DFT results

crystal, symmetry, case, functional, remark, result
Ba3O4Zn, Pnma, -, r²SCAN+rVV10, -, calculated band gap Eg 3.46 eV
Ni5Si, P4/mmm, (100) surface, r²SCAN, -, surface energy γ 2.47 J m-2
B2O5PbZn, C2, -, r²SCAN+rVV10, -, formation energy -2.12 eV per atom
AlO6SbSr2, Fm-3m, -, r²SCAN+rVV10, -, conduction-band density of states effective mass 0.33 m_e; hole DOS mass 4.80 m_e; minimum energy separation to the next conduction band for states near the CBM 2.81 eV; minimum directional electron effective mass 0.34 m_e; maximum directional electron effective mass 0.34 m_e; magnitude of the exchange splitting of the conduction band edge 0.00 eV
CoPtTi, Cmcm, -, r²SCAN, -, G 76 GPa; Young's modulus 202 GPa
GaN2Zr4, P63/mmc, (10-11) facet, GGA-PBEsol, -, workfunction 3.64 eV
Cu2CdSiTeSe3, Cm, (001) surface, "band alignment (HSE06, as a correction to r²SCAN+rVV10)", from the mean of two faces 0.3 eV apart, HER driving force of conduction-band electrons at pH 7 from HSE06 0.25 eV; HSE06 driving force for water oxidation at pH 7 -0.06 eV; limiting overpotential available for splitting neutral water on the most stable crystal face at the HSE06 level -0.06 eV
KLaP2S6, P21/c, (100) surface, RPBE, relaxed again to an a axis 7% longer than its try's, DFT (RPBE) adsorption energy for H* 1.47 eV